DFT results

Formula; Case; Functional; Rise of the Ti (at 117.3 fs) [Å]; Rise of the Ti (at 153.79 fs) [Å]; Rise of the Ti (at 198.7 fs) [Å]
initially bare TiN(100), with N replaced by O at 11.2 per nm²; recoil ejection of Ti from the surface, single trajectory, Ti bonded to 5 O atoms of the slab and 0.88 Å lower than the highest atom, given 5.955 eV of kinetic energy along the outward normal, 0.71 nm² supercell, T = 0 K; r²SCAN molecular dynamics; 3.50; 4.02; 4.52